First-principles data

When a parallel bilayer of WSe2 with its upper layer shifted 5/12 of the cell's long diagonal from AbA AbA stacking (at +1% biaxial strain, sites lettered from the bottom, anions in capitals, AbA BcB is at 1/3) is calculated with r²SCAN+rVV10 (remark: not checked against measurements), the energy relative to AbA BcB stacking is 8.62 meV per unit cell, the interlayer separation measured between the facing planes of atoms is 3.322 angstrom and the Δφ (electrostatic potential in vacuum, above minus below) is -32.9 mV.
When AA-stacked bilayer MoS2 (parallel, AbA AbA) (site order: bottom to top, uppercase = anion) is calculated with rev-vdW-DF2 (remark: not checked against measurements; sensitive to the choice of valence shells), the energy relative to AbA BcB stacking is 71.38 meV per unit cell and the interlayer separation measured between the facing planes of atoms is 3.633 angstrom.
We ran r²SCAN+rVV10 on a bilayer of MoSSe (S-Mo-Se from the bottom) on MoSSe (Se-Mo-S from the bottom) with its upper layer shifted 1/6 of the cell's long diagonal from AbA AbA stacking (sites lettered from the bottom, anions in capitals, AbA BcB is at 1/3) (remark: not checked against measurements) and found that its energy relative to AbA BcB stacking is 47.63 meV per unit cell, its interlayer separation measured between the facing planes of atoms is 3.438 angstrom and its Δφ (electrostatic potential in vacuum, above minus below) is -10.6 mV.
We ran r²SCAN+rVV10 on a bilayer of H-MoSTe (S-Mo-Te from the bottom) on MoSe2 with its upper layer shifted 1/6 of the cell's long diagonal from AbA AbA stacking (sites lettered from the bottom, anions in capitals, strained to a common lattice, AbA BcB is at 1/3) (remark: not checked against measurements) and found that its energy relative to AbA BcB stacking is 53.38 meV per unit cell, its interlayer separation measured between the facing planes of atoms is 3.491 angstrom and its Δφ (electrostatic potential in vacuum, above minus below) is 1435.7 mV.
When a parallel bilayer of H-MoTe2 in AbA AbA stacking (ε_biaxial = +2%, registry given bottom first, anions in caps) is calculated with LDA (remark: not checked against measurements), the energy relative to AbA BcB stacking is 100.52 meV per unit cell and the interlayer separation measured between the facing planes of atoms is 4.190 angstrom.
When a bilayer of H-WSTe (S-W-Te from the bottom) on MoSe2 with its upper layer shifted 7/12 of the cell's long diagonal from AbA AbA stacking (sites lettered from the bottom, anions in capitals, strained to a common lattice, AbA BcB is at 1/3) is calculated with r²SCAN+rVV10 (remark: not checked against measurements), the energy relative to AbA BcB stacking is 13.25 meV per unit cell, the interlayer separation measured between the facing planes of atoms is 3.213 angstrom and the Δφ (electrostatic potential in vacuum, above minus below) is 1475.3 mV.
We ran LDA on a bilayer of WSSe (S-W-Se from the bottom) on WSe2 in AbA AbA stacking (anion positions in capital letters, lowest plane first, strained to remove the lattice mismatch) (remark: not checked against measurements) and found that its energy relative to AbA BcB stacking is 74.64 meV per unit cell, its interlayer separation measured between the facing planes of atoms is 3.728 angstrom and its Δφ (electrostatic potential in vacuum, above minus below) is 636.6 mV.
When a bilayer of WSSe (S-W-Se from the bottom) on MoSSe (Se-Mo-S from the bottom) midway between AbA BcB and AbA CaC stacking (anion positions in capital letters, lowest plane first, strained to remove the lattice mismatch) is calculated with rev-vdW-DF2 (remark: not checked against measurements; sensitive to the choice of valence shells), the energy relative to AbA BcB stacking is 16.61 meV per unit cell and the interlayer separation measured between the facing planes of atoms is 3.109 angstrom.
When AA-stacked bilayer WS2 (parallel, AbA AbA) (ε_biaxial = +1%, registry given bottom first, anions in caps) is calculated with r²SCAN+rVV10 (remark: not checked against measurements), the energy relative to AbA BcB stacking is 67.83 meV per unit cell and the interlayer separation measured between the facing planes of atoms is 3.726 angstrom.
When a parallel bilayer of MoSe2 on WSe2 midway between AbA BcB and AbA CaC stacking (anion positions in capital letters, lowest plane first, strained to remove the lattice mismatch) is calculated with LDA (remark: not checked against measurements), the energy relative to AbA BcB stacking is 20.34 meV per unit cell, the interlayer separation measured between the facing planes of atoms is 3.203 angstrom and the Δφ (electrostatic potential in vacuum, above minus below) is -38.5 mV.
When a bilayer of MoSSe (S-Mo-Se from the bottom) on MoSe2 in AbA CaC stacking (sites lettered from the bottom, anions in capitals, strained to a common lattice) is calculated with r²SCAN+rVV10 (remark: not checked against measurements), the energy relative to AbA BcB stacking is 5.50 meV per unit cell, the interlayer separation measured between the facing planes of atoms is 3.181 angstrom, the Δφ (electrostatic potential in vacuum, above minus below) is 695.8 mV, the interlayer shear mode of rigid layers is 16.8 1/cm, the out-of-plane rigid-layer mode frequency is 30.4 1/cm and the electron transfer from the bottom layer to the top layer is 1.22 ×10¹² cm⁻².
We ran r²SCAN+rVV10 on a bilayer of WSSe (S-W-Se from the bottom) on WSSe (Se-W-S from the bottom) with its upper layer shifted 1/6 of the cell's long diagonal from AbA AbA stacking (sites lettered from the bottom, anions in capitals, AbA BcB is at 1/3) (remark: not checked against measurements) and found that its energy relative to AbA BcB stacking is 45.51 meV per unit cell, its interlayer separation measured between the facing planes of atoms is 3.451 angstrom and its Δφ (electrostatic potential in vacuum, above minus below) is -10.6 mV.